First-principles data

The reaction PH2C(CH3)3(g) → PHC(CH3)3* + H* (dissociative adsorption; PHC(CH3)3 goes to the In atom and H to the P atom) at two top atoms that face each other across a trough (bare In and bare P) on clean (110) surface of InP (in-plane supercell area of 1.47 nm²) was studied in transition-state theory on rev-vdW-DF2//r2SCAN+rVV10 (remark: r2SCAN+rVV10 missed its lab check on barriers), where its log10 of the first-order rate constant in s⁻¹ for barrier crossing from the adsorbed state at 400 °C equals 8.8, its log10 of the first-order rate constant in s⁻¹ for barrier crossing from the adsorbed state at 550 °C equals 9.5 and its log10 of the first-order rate constant in s⁻¹ for barrier crossing from the adsorbed state at 700 °C equals 10.0.

Within DD-PBE0 + transition-state theory with r2SCAN prefactors, an O vacancy in amorphous In-Zn oxide (In:Zn = 1:2) (156-atom sample no. 5) (remark: a learned potential made the glass; not checked against measurements; corrected for the glass's own relaxation) is found to have a log₁₀ D$_q$ (cm² s⁻¹), q = +2, at 100 °C of -19.9, a log₁₀ D$_q$ (cm² s⁻¹), q = +2, at 200 °C of -15.6, a log₁₀ D$_q$ (cm² s⁻¹), q = +2, at 300 °C of -12.9 and a log₁₀ D$_q$ (cm² s⁻¹), q = +2, at 400 °C of -11.0.

a Si3≡Si• dangling bond near the SiO$_2$/Si(001) interface, model 3 (0.8 Å into the Si from interface 2, total charge 0, reaction: Si• + H2O → Si-OH + H) was studied in HSE06 (remark: one path at one site in one model; the bonds that change differ from those named; the released atom ends up bonded, not free; the products have a lower arrangement; not checked against measurements), where its reverse energy barrier equals 0.91 eV.

Within transition-state theory on PBEsol with r2SCAN+rVV10's prefactor, a single Ge adatom on the Re(0001) surface (remark: the same calculation in r2SCAN+rVV10 missed its lab check on barriers; only a scale, as the barrier is under 3 kT) is found to have an adatom hop rate per path along the easy diffusion direction at 400 °C of 1.3e+11 s⁻¹.

Within harmonic transition-state theory on RPBE//rev-vdW-DF2, the reaction CFO* → CO* + F* on Ir(100) is found to have a log10 of the forward rate constant in s⁻¹ at 200 °C of 10.2, a log10 of the forward rate constant in s⁻¹ at 300 °C of 10.7, a log10 of the forward rate constant in s⁻¹ at 400 °C of 11.1 and a base-10 logarithm of the per-site reverse rate constant in s⁻¹ at 300 °C and unit coverages of 2.4.

[Rh(cyclo-CCHCHCHCH)(CH$_2$CHCHCH$_2$)] adsorbed on the (100) surface of rhodium was studied in r2SCAN+rVV10//rev-vdW-DF2 (remark: the same calculation in rev-vdW-DF2 missed its lab check; an adsorbate's ring lies on the surface, and has nearly left its metal), where its formation energy relative to Rh(s), CH$_4$(g) and H$_2$(g) equals 7.46 eV.

a freestanding GeO$_2$ thin film with (100) surfaces and 6 cation layers derived from the orthorhombic α-PbO$_2$-type structure (Pbcn) (indexed with a = 4.3 Å, b = 5.3 Å, c = 4.8 Å, coverage of 1 HF per 25 Å² on each surface) was studied in PBEsol on r2SCAN+rVV10 geometries (remark: not checked against measurements; sensitive to the arrangement of H), where its unsigned vacuum potential jump ΔV$_{vac}$ between opposite faces equals 0.00 eV.

the dissociation of adsorbed CH$_3$OH into adsorbed CH$_3$O and H on O-precovered Ru(10$\bar{1}$5) (8.9 O atoms per nm²) (in-plane cell area 1.35 nm²) was studied in rev-vdW-DF2 (remark: the layer rearranges into a higher form than its reference, and a lower one may exist; the search may have missed a lower arrangement of the layer), where its O-H bond length in the transition state (breaking bond) equals 1.43 Å, its magnitude of the TS imaginary frequency with the slab atoms held fixed equals 1152 cm-1, its net Bader charge of the adsorbate at the transition state equals -0.25 e and its ΔZPE‡ (forward) equals -0.25 eV.